{"compound": "amorphous InGaZnO4 generated with a cooling rate of 270 K/ps", "system": "Ga atom (bonded to 5 O; to 4 O without the defect; 3.29 Å from the defect) at an O vacancy (charge +2; the missing O was bonded to 2 In, 1 Ga and 1 Zn; nearest metals In at 2.3 Å, Zn at 2.5 Å, In at 3.0 Å, Ga at 3.3 Å and Ga at 3.4 Å)", "method": "HSE06 on r²SCAN geometries", "remark": "such values missed their lab check; a learned potential made the glass; includes a lasting rearrangement of the glass", "nuclear quadrupole coupling constant C_Q of ⁷¹Ga [MHz]": -4.3}
{"compound": "W(110) with one W atom 4.4 Å below the surface replaced by I", "method": "rev-vdW-DF2", "remark": "this method missed its lab check on pure metals", "ΔE for host + HI(g) → host with I replacing one W + ½ H2(g) + W(s) [eV]": 4.61}
{"compound": "Ge-doped tetragonal Hf0.25Zr0.75O2 (P42/nmc) with 3.12% of the cation sites substituted", "system": "cell and ions relaxed to zero stress, single Zr24Hf7GeO64 SQS cell", "method": "DFT-r2SCAN", "remark": "not checked against measurements", "average high-frequency dielectric constant ε_∞": 4.97}
{"compound": "Mg on the Si site at the (112)[1-10] symmetric tilt grain boundary in C11b MoSi2", "system": "replacing Si at the most open boundary site, coverage of one solute atom per 0.82 nm²", "method": "DFT-r2SCAN", "remark": "not checked against measurements", "E_seg relative to a substitutional site in bulk MoSi2 (negative if bound) [eV]": -0.27}
{"compound": "H_i in a-In-Sn-Zn-O (In:Sn:Zn = 3:1:2)", "system": "145-atom model no. 4", "method": "HSE06 (relaxed in HSE06)", "remark": "a learned potential made the glass; not checked against measurements; the RPA puts such levels lower in energy", "conduction band minimum minus the (+1/-1) transition level from the lowest formation energy over sites in each charge state (only the hydride included for -1) [eV]": -1.11, "+1/-1 transition level depth below the conduction band edge, from the global-minimum site of each charge state [eV]": -0.53}
{"compound": "gaseous Mo(PF3)4", "system": "name: tetrakis(trifluorophosphine)molybdenum", "method": "ωB97M-V without VV10//ωB97X-D3(BJ)", "remark": "not checked against measurements", "orientationally averaged static electronic polarizability [Å³]": 20.5}
{"compound": "cleavage of hydrogen from surface-bound CH3CH2CHC, with CH3CHCHC and H both staying adsorbed, on CoSi2(111) terminated by silicon", "method": "r²SCAN+rVV10//rev-vdW-DF2", "remark": "not checked against measurements", "Δ_rE for separately adsorbed species [eV]": -0.11}
{"compound": "amorphous SiO2 surface bearing 4.1 OH groups per nm²", "system": "dichlorobis(cyclopentadienyl)hafnium adsorbed on a full inhibitor layer of acetic acid (bound by AcOH + OH* → C2H3O2* + H2O; 3.4 per nm²), surface cell area 1.45 nm², p = 10 Pa", "method": "transition-state theory on rev-vdW-DF2//r²SCAN+rVV10", "remark": "not checked against measurements; one patch of a glass that a learned potential made; the slab has a lower form; with estimated vibrations", "log10 θ_mol,eq (fractional, non-reactive) at 250 °C": -6.5}
{"compound": "Si + Tl system (two neutral atoms in free space)", "system": "lowest electronic state found, relative to the separated-atom limit", "method": "scalar-relativistic CCSD(T)", "remark": "not checked against measurements", "V(r = 0.5 Å) [eV]": 1657.7, "V(r = 0.6 Å) [eV]": 933.7, "V(r = 0.7 Å) [eV]": 563.6, "V(r = 0.8 Å) [eV]": 350.9, "V(r = 0.9 Å) [eV]": 219.1}
{"compound": "wurtzite AlN with 16.7% Zn and 16.7% Ti on the cation sublattice", "system": "(0001) film, ε_xx = ε_yy = +3%, single SQS cell (Al32Zn8Ti8N48), single ferroelectric domain", "method": "DFT-PBEsol", "remark": "not checked against measurements", "elastic stiffness coefficient c11 (Voigt notation) [GPa]": 285, "elastic stiffness coefficient c12 (Voigt notation) [GPa]": 112, "elastic stiffness coefficient c13 (Voigt notation) [GPa]": 115, "elastic stiffness coefficient c33 (Voigt notation) [GPa]": 184, "elastic stiffness coefficient c44 (Voigt notation) [GPa]": 100}
{"compound": "(0001)-oriented wurtzite Al0.67Sc0.33N between shorted (111)-oriented aluminum electrodes", "system": "8 cation planes thick, ordered alloy with zigzag chains of the rarer cation, fcc Al strained to fit the film, abrupt single-domain model, with 1/3 N removed for each outermost cation at its top interface, polarized away from the top interface, planes counted from the interface that the polarization points away from", "method": "r²SCAN+rVV10", "remark": "not checked against measurements", "g(E_F) for cation layer 1 [per eV per cation]": 0.059, "g(E_F) for cation layer 2 [per eV per cation]": 0.0073, "g(E_F) for cation layer 3 [per eV per cation]": 0.0010, "g(E_F) for cation layer 4 [per eV per cation]": 0.00019, "g(E_F) for cation layer 5 [per eV per cation]": 0.00019, "g(E_F) for cation layer 6 [per eV per cation]": 0.00094}
{"compound": "TiN(100)-supported Pd_5 cluster (bare support)", "system": "lowest-energy structure lying parallel to the surface", "method": "r²SCAN+rVV10", "minimum intra-cluster Pd-Pd bond length [angstrom]": 2.69, "shortest adsorbate–N(surface) distance [angstrom]": 2.09, "cluster charge by Bader (QTAIM) partitioning [e]": -1.31, "total Hirshfeld spin moment of the cluster [μ_B]": 0.0, "binding energy of the cluster to the surface, relative to the free cluster in the same frozen geometry (positive if bound) [eV]": 9.40}
{"compound": "B-doped 4H-SiC (P6₃mc, 1.56% of Si sites substituted, 7.6×10²⁰ cm⁻³)", "system": "periodic array of neutral dopants, site beside 4 C (hexagonal), at the undoped r2SCAN lattice, a competing form, moved to the site beside 4 C (quasi-cubic), site symmetry 3m", "method": "DFT-r2SCAN", "remark": "not checked against measurements", "E − E(preferred form, site symmetry 3m) [eV]": 0.03, "average bond length around B [angstrom]": 1.764, "shortest B nearest-neighbor distance [angstrom]": 1.750, "maximum nearest-neighbor (NN) distance d_max of B [angstrom]": 1.769, "distance of B from the ideal lattice position [angstrom]": 0.02}
{"compound": "beta-Ga2O3", "system": "Mn_Ga center, Ga site, CN = 6 (O), d_avg = 2.00 Å, M = 3 μB (q = +1), 4 μB (q = 0)", "method": "HISS", "generalized coordinate change ΔQ, charge states +1/0 [amu^½ Å]": 2.14, "largest atomic displacement between the +1 and 0 charge states [angstrom]": 0.24}
{"compound": "gas-phase dissociative ionization e⁻ + ReO(NMe2) → ReO + NMe2⁺ + 2 e⁻", "method": "CCSD(T)//ωB97X-D3(BJ)", "remark": "not checked against measurements; some of this molecule's thresholds have a large triples correction; a ground state's spin is unsure; lacks the spin-orbit correction; the ion is taken intact, though it has a lower isomer", "E_th (thermochemical, 0 K) [eV]": 12.84}
{"compound": "gaseous CH2F⁻", "system": "singlet, anion of: fluoromethyl radical", "method": "ωB97X-D3(BJ)", "zero-point vibrational energy (ZPVE) [eV]": 0.632}
{"compound": "heavily doped SiGe (F-43m) with 3.7% substitution of Si by Al ([Al] = 8.7×10²⁰ cm⁻³)", "system": "chemically ordered alloy, periodic neutral impurities, r2SCAN lattice of the undoped host, spin-orbit coupling neglected", "method": "HSE06 on r²SCAN geometries", "remark": "not checked against measurements", "depth of the Fermi level below the VBM [eV]": 0.324, "energy difference between the conduction band edge and the Fermi level (E_c − E_F) [eV]": 1.319}
{"compound": "gaseous BH", "system": "name: boron monohydride", "method": "ωB97M-V without VV10//ωB97X-D3(BJ)", "remark": "not checked against measurements", "orientationally averaged static electronic polarizability [Å³]": 3.45}
{"compound": "gaseous AlH3(SMe2)⁺", "system": "doublet, cation of: (dimethyl sulfide)trihydridoaluminium", "method": "ωB97X-D3(BJ)", "maximum integrated Hirshfeld spin density on one terminal H atom directly bound to the central Al": 0.32, "Hirshfeld spin population on the dimethyl sulfide ligand": 0.03}
{"compound": "Ru(0001), with a quarter layer of O in hcp hollows (2×2)", "system": "surface Ru atom (bonded to H and 9 Ru, and to C of the adsorbate; 1.0 Å below the adsorbate-free surface's top heavy atom) beside the adsorbed product of the step Ru(dmbd)(CO)3 → C9H9O3Ru* + H* (Ru(dmbd)(CO)3 dissociates at a C-H bond of one of the diene's methyls; dmbd = 2,3-dimethylbutadiene), coverage 0.99 per nm²", "method": "RPBE ΔSCF on r²SCAN+rVV10 geometries", "remark": "its lab check passed, but had no case like this; the product may have lower forms", "E_B(Ru 3d5/2) (E_F = 0, calibrated to one experimental line) [eV]": 279.66, "ΔBE(Ru 3d5/2) vs. the substrate peak [eV]": -0.34}
{"compound": "Si42C10O64 model of amorphous silicon oxycarbide containing 9 at.% carbon and no hydrogen", "system": "reaction Si-O + HCl → Si-Cl + H-O of one molecule with one Si-O bond, site selected as typical, Si–O distance 1.63 Å, first shell of 4 O for the attacked Si and 2 Si for the leaving O, Si–O–Si = 134°", "method": "transition-state theory on r²SCAN+rVV10", "remark": "not checked against measurements; the glass is a bond-switching model; rough, as the saddle's unstable mode wasn't resolved; the attacked bond doesn't fully break; no tunnelling or back reaction", "log10 of the pre-exponential factor in s⁻¹ at 900 °C, including the zero-point contribution": 12.5}
{"compound": "amorphous Si2N2O (1.7 NH2/nm², 3.4 OH/nm², 3.4 NH/nm²)", "system": "reaction O-H* + MoCl5 → O-MoCl4* + HCl at a full inhibitor layer of (dimethylamino)trimethylsilane (bound by SiMe3(NMe2) + H* → SiC3H9* + C2H7N; 2.5 per nm²), surface cell area 1.18 nm²", "method": "r²SCAN+rVV10", "remark": "one patch of a glass that a learned potential made; the slab has a lower form", "length of the reacting Mo–O bond in the transition-state structure [angstrom]": 1.99, "length of the reacting O–H bond in the transition-state structure [angstrom]": 1.40, "length of the reacting Mo–Cl bond in the transition-state structure [angstrom]": 2.75, "length of the reacting H–Cl bond in the transition-state structure [angstrom]": 1.40}
{"compound": "a-Si3N4 with an areal density of 4.3 per nm² for NH2 and 4.3 per nm² for NH", "system": "reaction Ru(C6H6)(chd) → Ru(C6H6)* + chd (Ru(C6H6)(chd) = (benzene)(1,3-cyclohexadiene)ruthenium) at a full inhibitor layer of acetic acid (bound by AcOH + NH2* → C2H3O2* + NH3; 4.3 per nm²), surface cell area 1.16 nm²", "method": "rev-vdW-DF2//r²SCAN+rVV10", "remark": "not checked against measurements; from a constrained structure, not a true saddle; its edge-sharing tetrahedra may be unusually reactive; one patch of a glass that a learned potential made; the constraint may raise the top; the slab has a lower form; the true top may be higher", "transition-state energy relative to the separated reactants [eV]": 3.22, "reaction barrier from the adsorbed state [eV]": 3.93, "ΔE_TS, inhibited minus uninhibited surface, each at its best site [eV]": 1.41}
{"compound": "reaction Ru(Me-amd)(CO)* → Ru(Me-amd)* + CO* on Al-terminated RuAl(100)", "system": "Me-amd: N,N'-dimethylacetamidinate", "method": "harmonic transition-state theory on r²SCAN+rVV10//rev-vdW-DF2", "remark": "the same calculation in rev-vdW-DF2 missed its lab check on barriers", "decadic logarithm of the forward rate coefficient in s⁻¹ at 200 °C": -10.9, "decadic logarithm of the forward rate coefficient in s⁻¹ at 300 °C": -6.4, "decadic logarithm of the forward rate coefficient in s⁻¹ at 400 °C": -3.2, "log10 of the backward rate constant in site⁻¹ s⁻¹ at 300 °C and unit coverages": 12.5}